DFT results

Ca3In2Si3O12 (Ia-3d), neutral O vacancy, O-rich by r²SCAN -> E_f 5.75 eV
Bi2O2Se (I4/mmm), neutral Bi vacancy, Bi-rich by r²SCAN -> E_f 3.56 eV
MoAlB MAB phase (Cmcm), neutral Mo vacancy, Mo-rich by r²SCAN -> E_f 2.52 eV
GeAs4Te7 (P-3m1), neutral As vacancy, site 2d at 1/3 2/3 0.16, As-rich by r2SCAN+rVV10 -> E_f 0.39 eV